r2SCAN predicts that La2Pt6InB (space group R-3m) has an absorption cross section per unit volume of a small sphere in water from 400 to 700 nm of 16 μm²/μm³ and an absorption cross section per unit volume of a small sphere in water from 700 to 1350 nm of 4.8 μm²/μm³.
r2SCAN gives Pd$_{2}$Te$_{2}$Se (space group P2$_{1}$/m, no. 11) an absorption cross section per unit volume of a small sphere in water from 400 to 700 nm of 21 μm²/μm³ and an absorption cross section per unit volume of a small sphere in water from 700 to 1350 nm of 4.4 μm²/μm³.
r2SCAN gives V3PtBe8 (space group P3m1) an absorption cross section per unit volume of a small sphere in water from 400 to 700 nm of 11 μm²/μm³ and an absorption cross section per unit volume of a small sphere in water from 700 to 1350 nm of 3.9 μm²/μm³.
r2SCAN gives YbPdSn2 (space group Cmcm) an absorption cross section per unit volume of a small sphere in water from 400 to 700 nm of 15 μm²/μm³ and an absorption cross section per unit volume of a small sphere in water from 700 to 1350 nm of 6.3 μm²/μm³.
r2SCAN gives Mg2Ir5ZnB2 (space group P4/mbm) an absorption cross section per unit volume of a small sphere in water from 400 to 700 nm of 19 μm²/μm³ and an absorption cross section per unit volume of a small sphere in water from 700 to 1350 nm of 6.7 μm²/μm³.
r2SCAN predicts that MgPd$_{2}$Sb (space group P6$_{3}$/mmc, no. 194) has an absorption cross section per unit volume of a small sphere in water from 400 to 700 nm of 17 μm²/μm³ and an absorption cross section per unit volume of a small sphere in water from 700 to 1350 nm of 7.8 μm²/μm³.
r²SCAN+rVV10 gives CdGa$_{4}$Bi$_{4}$S (space group R3m, no. 160) an absorption cross section per unit volume of a small sphere in water from 400 to 700 nm of 11 μm²/μm³ and an absorption cross section per unit volume of a small sphere in water from 700 to 1350 nm of 3.2 μm²/μm³.
r2SCAN predicts that Y$_{3}$Zn$_{4}$Al$_{2}$ (space group C2/m, no. 12) has an absorption cross section per unit volume of a small sphere in water from 400 to 700 nm of 22 μm²/μm³ and an absorption cross section per unit volume of a small sphere in water from 700 to 1350 nm of 6.4 μm²/μm³.
r2SCAN gives Hf7Co2Bi2 (space group Imm2) an absorption cross section per unit volume of a small sphere in water from 400 to 700 nm of 13 μm²/μm³ and an absorption cross section per unit volume of a small sphere in water from 700 to 1350 nm of 5.4 μm²/μm³.
r²SCAN+rVV10 predicts that Sr$_{3}$Y$_{3}$MgSe$_{8}$ (space group R-3m, no. 166) has an absorption cross section per unit volume of a small sphere in water from 400 to 700 nm of 1.1 μm²/μm³ and an absorption cross section per unit volume of a small sphere in water from 700 to 1350 nm of 3.0 μm²/μm³.
r²SCAN+rVV10 gives La$_{2}$Tc$_{2}$Br (space group P6$_{3}$/mmc, no. 194) an absorption cross section per unit volume of a small sphere in water from 400 to 700 nm of 11 μm²/μm³ and an absorption cross section per unit volume of a small sphere in water from 700 to 1350 nm of 3.9 μm²/μm³.
r2SCAN gives Y$_{2}$ScAg$_{6}$ (space group C2/m, no. 12) an absorption cross section per unit volume of a small sphere in water from 400 to 700 nm of 22 μm²/μm³ and an absorption cross section per unit volume of a small sphere in water from 700 to 1350 nm of 6.9 μm²/μm³.
r2SCAN predicts that La$_{2}$Ir$_{3}$GaGe$_{4}$ (space group P-4m2, no. 115) has an absorption cross section per unit volume of a small sphere in water from 400 to 700 nm of 19 μm²/μm³ and an absorption cross section per unit volume of a small sphere in water from 700 to 1350 nm of 5.7 μm²/μm³.
r2SCAN gives MoCr$_{2}$Ni$_{9}$ (space group P4/mmm, no. 123) an absorption cross section per unit volume of a small sphere in water from 400 to 700 nm of 8.9 μm²/μm³ and an absorption cross section per unit volume of a small sphere in water from 700 to 1350 nm of 3.3 μm²/μm³.
r2SCAN predicts that Ba$_{3}$Ge$_{2}$Si$_{2}$ (space group C2/m, no. 12) has an absorption cross section per unit volume of a small sphere in water from 400 to 700 nm of 17 μm²/μm³ and an absorption cross section per unit volume of a small sphere in water from 700 to 1350 nm of 9.2 μm²/μm³.
r2SCAN gives La$_{2}$ScAlO (space group P4/mmm, no. 123) an absorption cross section per unit volume of a small sphere in water from 400 to 700 nm of 18 μm²/μm³ and an absorption cross section per unit volume of a small sphere in water from 700 to 1350 nm of 5.2 μm²/μm³.
r2SCAN predicts that Ca4Au5Ge2 (space group P2/m) has an absorption cross section per unit volume of a small sphere in water from 400 to 700 nm of 20 μm²/μm³ and an absorption cross section per unit volume of a small sphere in water from 700 to 1350 nm of 10 μm²/μm³.
r2SCAN gives Y$_{5}$Al$_{2}$Bi (space group I4/mcm, no. 140) an absorption cross section per unit volume of a small sphere in water from 400 to 700 nm of 20 μm²/μm³ and an absorption cross section per unit volume of a small sphere in water from 700 to 1350 nm of 5.7 μm²/μm³.
r2SCAN predicts that V$_{2}$Ru$_{5}$Ir (space group Cm, no. 8) has an absorption cross section per unit volume of a small sphere in water from 400 to 700 nm of 5.9 μm²/μm³ and an absorption cross section per unit volume of a small sphere in water from 700 to 1350 nm of 2.6 μm²/μm³.
r2SCAN predicts that TiPdSn (space group P6$_{3}$/mmc, no. 194) has an absorption cross section per unit volume of a small sphere in water from 400 to 700 nm of 14 μm²/μm³ and an absorption cross section per unit volume of a small sphere in water from 700 to 1350 nm of 5.2 μm²/μm³.
r2SCAN gives Ba$_{2}$InGa (space group Amm2, no. 38) an absorption cross section per unit volume of a small sphere in water from 400 to 700 nm of 21 μm²/μm³ and an absorption cross section per unit volume of a small sphere in water from 700 to 1350 nm of 6.7 μm²/μm³.
r2SCAN predicts that Ca$_{7}$In$_{3}$N$_{2}$ (space group Cmmm, no. 65) has an absorption cross section per unit volume of a small sphere in water from 400 to 700 nm of 16 μm²/μm³ and an absorption cross section per unit volume of a small sphere in water from 700 to 1350 nm of 10 μm²/μm³.
r2SCAN predicts that ThGeN (space group P21/m) has an absorption cross section per unit volume of a small sphere in water from 400 to 700 nm of 7.2 μm²/μm³ and an absorption cross section per unit volume of a small sphere in water from 700 to 1350 nm of 6.6 μm²/μm³.
r2SCAN predicts that LaPdP (space group P63/mmc) has an absorption cross section per unit volume of a small sphere in water from 400 to 700 nm of 12 μm²/μm³ and an absorption cross section per unit volume of a small sphere in water from 700 to 1350 nm of 1.8 μm²/μm³.
r2SCAN gives TiNb$_{2}$B$_{4}$ (space group Immm, no. 71) an absorption cross section per unit volume of a small sphere in water from 400 to 700 nm of 12 μm²/μm³ and an absorption cross section per unit volume of a small sphere in water from 700 to 1350 nm of 5.0 μm²/μm³.
r2SCAN gives La$_{2}$GeSi (space group Amm2, no. 38) an absorption cross section per unit volume of a small sphere in water from 400 to 700 nm of 13 μm²/μm³ and an absorption cross section per unit volume of a small sphere in water from 700 to 1350 nm of 6.1 μm²/μm³.
r2SCAN predicts that kappa-Co$_{3}$AlC (space group Pm-3m, no. 221) has an absorption cross section per unit volume of a small sphere in water from 400 to 700 nm of 18 μm²/μm³ and an absorption cross section per unit volume of a small sphere in water from 700 to 1350 nm of 5.5 μm²/μm³.
r2SCAN gives Mg$_{5}$Rh$_{4}$Au (space group P4/mmm, no. 123) an absorption cross section per unit volume of a small sphere in water from 400 to 700 nm of 23 μm²/μm³ and an absorption cross section per unit volume of a small sphere in water from 700 to 1350 nm of 5.0 μm²/μm³.
r2SCAN gives YMg$_{5}$Pd (space group Cmcm, no. 63) an absorption cross section per unit volume of a small sphere in water from 400 to 700 nm of 17 μm²/μm³ and an absorption cross section per unit volume of a small sphere in water from 700 to 1350 nm of 2.9 μm²/μm³.
r2SCAN gives Mn$_{3}$InC (space group Pm-3m, no. 221) an absorption cross section per unit volume of a small sphere in water from 400 to 700 nm of 14 μm²/μm³ and an absorption cross section per unit volume of a small sphere in water from 700 to 1350 nm of 4.3 μm²/μm³.
r2SCAN gives Ba$_{2}$CaPt$_{9}$ (space group R-3m, no. 166) an absorption cross section per unit volume of a small sphere in water from 400 to 700 nm of 17 μm²/μm³ and an absorption cross section per unit volume of a small sphere in water from 700 to 1350 nm of 4.2 μm²/μm³.
r²SCAN+rVV10 predicts that La$_{8}$SiAs$_{3}$Te$_{4}$ (space group R-3m, no. 166) has an absorption cross section per unit volume of a small sphere in water from 400 to 700 nm of 9.8 μm²/μm³ and an absorption cross section per unit volume of a small sphere in water from 700 to 1350 nm of 12 μm²/μm³.